First-principles data

With DFT-r2SCAN, we obtain for MgMnSc₄S₈ (space group R3m, #160) (300 K) a force from third-order IFCs as % of that from second-order IFCs at classical thermal displacements of 20, a percentage contribution of four-phonon processes to the scattering of heat-carrying phonons of 6 and a percentage of κ_lat carried by phonon coherences of 7.

With DFT-r2SCAN, we obtain for Sc₃InO (space group Pm3̄m, #221) a superconducting gap Δ of 0.020 meV, a London penetration length of 67 nm, a coherence length of 2600 nm, a Sommerfeld constant γ including the electron-phonon factor (1 + λ) of 10 mJ/(K² mol of formula units), a N_↑(EF) + N_↓(EF) of 0.66 per eV per atom and an unscreened plasma energy ħω_pl of 3.4 eV.

Calculations on YAsP₄ (space group P2₁/m, #11) with DFT-HSE06 yield an ion-clamped dielectric constant of 10.9, a refractive index of 3.30, a refractive index anisotropy (Δn) of 0.181, a normal-incidence reflectivity from ε∞ of 0.286 and an electronic polarisability of 23.2 Å³ per formula unit.

With r2SCAN+SOC, we obtain for electrons in Bi2Pt2O7 (space group Fd-3m) (remark: The undoped crystal's own electrons and holes change the coefficient by 10 μV/K or more up to 10¹⁸ per cm³ at 600 K and up to 10²⁰ at 900 K, and the second set's often at heavier doping and lower temperature too. Those values, of which some even have their sign reversed, hang on the gap, and on giving electrons and holes the same relaxation time. r2SCAN usually makes a gap too narrow. HSE06 gives these bands a gap of 1.83 eV) a Seebeck coefficient at 600 K and a carrier concentration of 1e+18 cm⁻³ of -591 uV/K, a Seebeck coefficient at 600 K and a carrier concentration of 1e+19 cm⁻³ of -616 uV/K, a Seebeck coefficient at 600 K and a carrier concentration of 1e+20 cm⁻³ of -421 uV/K and a Seebeck coefficient at 600 K and a carrier concentration of 1e+21 cm⁻³ of -224 uV/K.

Calculations on mobile electrons in WMo₂Te₂Se₄ (space group P3m1, #156) with r2SCAN+SOC (remark: The undoped crystal's own electrons and holes change the coefficient by 10 μV/K or more up to 10¹⁸ per cm³ at 600 K and up to 10¹⁹ at 900 K, and the second set's often at heavier doping and lower temperature too. Those values hang on the gap, and on giving electrons and holes the same relaxation time. r2SCAN usually makes a gap too narrow. HSE06 gives these bands a gap of 0.69 eV) yield a Seebeck coefficient at 600 K and a carrier concentration of 1e+18 cm⁻³ of -390 uV/K, a Seebeck coefficient at 600 K and a carrier concentration of 1e+19 cm⁻³ of -374 uV/K, a Seebeck coefficient at 600 K and a carrier concentration of 1e+20 cm⁻³ of -188 uV/K and a Seebeck coefficient at 600 K and a carrier concentration of 1e+21 cm⁻³ of -88 uV/K.

With DFT-r2SCAN, we obtain for Na₂Sb₄O₇ (space group C2/c, #15) a phonon free energy Fph(50 K) of 55 meV atom⁻¹, a phonon free energy Fph(100 K) of 52 meV atom⁻¹, a phonon free energy Fph(200 K) of 38 meV atom⁻¹, a phonon free energy Fph(298 K) of 16 meV atom⁻¹, a phonon free energy Fph(600 K) of -90 meV atom⁻¹ and a phonon free energy Fph(1000 K) of -287 meV atom⁻¹.

Calculations on CoFeTa4O12 (space group Cmmm) with r2SCAN+U (remark: without LO-TO splitting) yield a maximum zone-center phonon frequency (no LO-TO splitting) of 889 1/cm.

Calculations on Ag₃Bi₃SnS₈ (space group R3̄m, #166) with DFT-r2SCAN yield an ion-clamped dielectric constant of 12.5, an ε_ionic of 46.1, a refractive index of 3.54, a refractive index anisotropy (Δn) of 0.603, a normal-incidence reflectivity from ε∞ of 0.313 and an electronic polarisability of 66.2 Å³ per formula unit.